Computed values

KN5Ti4 in R-3m, No. 166
functional: r2SCAN
mean atomic volume: 10.8 Å^3/atom

tetragonal Lu$_{2}$Be$_{2}$SiO$_{7}$ in P-42$_{1}$m
functional: DD-r2SCANH with spin-orbit coupling
theoretical energy gap: 8.29 eV

SrGa2O4 in P21
functional: HSE06
heat of formation: -2.32 eV per atom

tetragonal HfNbSi (112) surface in I4/mmm
functional: r2SCAN
E$_{vac}$ − E$_{F}$: 4.33 eV

tetragonal AlCr$_{2}$O$_{6}$ in P4$_{2}$/mnm
functional: r2SCAN
mean atomic volume: 9.2 Å^3/atom

triclinic Sr$_{5}$CaIr$_{4}$O$_{18}$ in P1
functional: r2SCAN
mean atomic volume: 14.4 Å^3/atom

Hg2ZnSe3 in Cc
functional: r2SCAN+rVV10
heat of formation: -0.42 eV per atom

Ba12SrO6(O2)7 in R-3
functional: r2SCAN
theoretical energy gap: 3.84 eV